{"formula": "Lu2AlGaO6", "sg": "R3", "xc": "r2SCAN", "remark": "doubtful: it includes the strain energy of another functional's geometry", "energy of mixing from LuAlO3 and LuGaO3 in the R3c structure [meV/atom]": 8.049}